Compound	Space group	Case	Theory	Remark	Result
orthorhombic CuGaSiO₄	I2₁2₁2₁	at p = 3 GPa	MACE-MPA-0 (machine-learned potential)	-	cell volume per atom 11 Å³/atom
YPtSn	F-43m	-	PET-OMat-S (machine-learned potential)	-	minimum optical phonon frequency ω_min at the Γ point (imaginary modes negative) 87.12 cm^-1
tetragonal ordered Hf₀.₅Zr₀.₂₅Ti₀.₂₅O₂	P-4m2	-	DFT-PBE	-	cell volume per atom 11 Å³/atom
Cd2Zn2S3Se	P3m1	-3% biaxial strain in the (0001) plane	Stillinger-Weber (force field)	without LO-TO splitting	ω_max(Γ) 461 cm^-1